First-principles data

| crystal | symmetry | system | functional | result | lab value |
|---|---|---|---|---|---|
| ZrSiS | P4/nmm, no. 129 | +2.4% equibiaxial strain in (001) | MACE-MPA-0+D3(BJ) (machine-learned potential) | strain energy 21.63 meV atom⁻¹; mean in-plane normal stress in the tension-positive convention 8.618 GPa | - |
| Co3NiSi8 | R-3m, no. 166 | -2% equibiaxial strain in (10-10) | PET-OMat-S (machine-learned potential) | atomic volume 12.6 Å³ per atom | - |
| TaRuN2 | P-3m1, no. 164 | - | DFT-LDA | electronic DOS in a window of about ±0.4 eV centered on the Fermi energy 0.597 states/eV per atom | - |
| hexagonal Gd2O3 | P-3m1 | -2% uniaxial strain along [11-20] | DFT (PBEsol) | a 3.727 angstrom; c-axis lattice parameter 5.858 angstrom; crystallographic density Dx 8.695 g cm⁻³; mean nearest-neighbour distance 2.287 angstrom; shortest O–neighbor distance in the first coordination shell 2.224 angstrom; first-shell O bond distance (max.) 2.665 angstrom | unstrained Gd2O3 (Ia-3): density 7630 kg/m³ |